First-principles data

Formula  Theory  Remark  Result
crystalline Zr$_{3}$AlN$_{4}$/amorphous HfSiO$_{4}$, with 4.5 O/nm² at the interface  r²SCAN  a learned potential made the glass  Φ$_{m}$,vac (separated metal slab) 4.633 eV
Al$_{2}$O$_{3}$(0001) [R$\bar{3}$c] on an Ir(111) [Fm$\bar{3}$m] substrate  r²SCAN+rVV10  this method missed its lab check  normal component of the film's electronic dielectric tensor 3.09